crystal & case & theory & remark & result \\
\hline
a-SiO₂ with an areal fluorine density of 4.1×10¹⁴ cm⁻² & ligand transfer F* + AlCl(CH3)2 → CH3* + AlFCl(CH3), which hands CH3 to a top Si atom (originally bonded to 3 O and 1 F), 1.45 nm² cell & transition-state theory on HSE06-D3(BJ)//r2SCAN+rVV10 & r2SCAN+rVV10 missed its lab check on barriers; a higher saddle may lie on the way; one patch of a glass that a learned potential made & log10 of the pseudo-first-order rate constant in s⁻¹ per free site, from the gas at 1 Torr and 150 °C -7.4; log10 of the pseudo-first-order rate constant in s⁻¹ per free site, from the gas at 1 Torr and 250 °C -6.1; log10 of the pseudo-first-order rate constant in s⁻¹ per free site, from the gas at 1 Torr and 350 °C -5.2; log10(k/s⁻¹) from the adsorbed state at 150 °C -4.4; log10(k/s⁻¹) from the adsorbed state at 250 °C -1.5; log10(k/s⁻¹) from the adsorbed state at 350 °C 0.5 \\
CH₃-terminated Si(111) (one CH₃ per top-layer Si) & etch step (*Si)3Si(CH3) + HCl(g) → (*Si)2SiCl(CH3) + *SiH (HCl breaking the Si-Si back bond), 1.15 nm² cell & transition-state theory on r2SCAN+rVV10 & this method missed its lab check on barriers & common logarithm of the rate in s⁻¹ per empty site for crossing the barrier from the gas at 1 Torr and 25 °C -30.6; common logarithm of the rate in s⁻¹ per empty site for crossing the barrier from the gas at 1 Torr and 250 °C -16.4; common logarithm of the rate in s⁻¹ per empty site for crossing the barrier from the gas at 1 Torr and 600 °C -8.8; log10(k/s⁻¹) for barrier crossing from the adsorbed state at 25 °C -23.8 \\
clean Ge(001)-2×1 & reaction SiH2Cl2(g) → SiHCl2* + H* (dissociative adsorption; SiHCl2 goes to the Ge atom and H to the Si atom) at the two atoms of one dimer (bare Ge and bare Si), 2.56 nm² cell & transition-state theory on r2SCAN+rVV10 & this method missed its lab check on barriers & lg(r/s⁻¹) per free surface site, gas → TS, 1 Torr, 300 °C 1.5; lg(r/s⁻¹) per free surface site, gas → TS, 1 Torr, 400 °C 1.5; lg(r/s⁻¹) per free surface site, gas → TS, 1 Torr, 500 °C 1.5; log10(k/s⁻¹) from the adsorbed state at 300 °C 8.4; log10(k/s⁻¹) from the adsorbed state at 400 °C 9.0; log10(k/s⁻¹) from the adsorbed state at 500 °C 9.5 \\